When a Ga-for-C substitution (Ga(C)) in 4H-silicon carbide (P6_3mc) (4H, C(h) site, q = -1) is calculated with HSE06 hybrid DFT, the interatomic separation r(Ga-Si) for the 3 Si atoms closest to Ga is 2.12 angstrom, the Ga–Si bond-stretching stiffness for each of the 3 Si atoms closest to Ga is 18.2 eV/Å², the interatomic distance r(Ga–Si) to the 4th closest Si atom is 2.14 angstrom and the Ga–Si stretching force constant for the 4th nearest Si atom is 16.1 eV/Å².